Simulation summary

amorphous GeSe, one N2 molecule by PBE0-D3(BJ) on r2SCAN+rVV10 geometries (remark: not checked against measurements; a learned potential made the glass) => solution energy at the lowest site (from the free gas, negative if bound, median over 5 cells) 0.18 eV
amorphous ZrSiO4, one Kr atom by r2SCAN on r2SCAN+rVV10 geometries (remark: not checked against measurements; a learned potential made the glass) => solution energy at the lowest site (from the free gas, negative if bound, median over 5 cells) 0.87 eV